## Ge3 Si2 Sn1 (space group No. 8), Cm ordering, 50% unlike pairs
PBEsol results
formation energy: 0.1 eV/atom